DFT results

r²SCAN gives substitutional germanium on an nickel site in a-Ni55W45 (site-averaged) (remark: this method missed its lab check; a learned potential made the glass; only 2 sites gave a value; sites were chosen for an easy hop of the host's atom) a difference in vacancy-mediated diffusion activation energy from Ni self-diffusion, taken as barrier difference less vacancy binding energy of -0.23 eV.
r²SCAN predicts that substitutional germanium on an nickel site in a-Ni50Zr50 (site-averaged) (remark: this method missed its lab check; a learned potential made the glass; only 2 sites gave a value; sites were chosen for an easy hop of the host's atom) has a difference in vacancy-mediated diffusion activation energy from Ni self-diffusion, taken as barrier difference less vacancy binding energy of 0.06 eV.
r²SCAN predicts that In on Ni's site in amorphous Ni60Nb40 (mean over sites) (remark: this method missed its lab check; a learned potential made the glass; only 1 site gave a value; sites were chosen for an easy hop of the host's atom) has a difference in vacancy-mediated diffusion activation energy from Ni self-diffusion, taken as barrier difference less vacancy binding energy of -0.39 eV.
RPBE on r²SCAN geometries predicts that Pd on Ni's site in amorphous Ni50Ta50 (mean over sites) (remark: the same calculation in r2SCAN missed its lab check; a learned potential made the glass; only 2 sites gave a value; sites were chosen for an easy hop of the host's atom) has a difference in vacancy-mediated diffusion activation energy from Ni self-diffusion, taken as barrier difference less vacancy binding energy of -0.18 eV.
PBEsol on r²SCAN geometries gives substitutional gallium on an nickel site in a-Ni60Nb40 (site-averaged) (remark: the same calculation in r2SCAN missed its lab check; a learned potential made the glass; only 2 sites gave a value; sites were chosen for an easy hop of the host's atom) a difference in vacancy-mediated diffusion activation energy from Ni self-diffusion, taken as barrier difference less vacancy binding energy of -0.35 eV.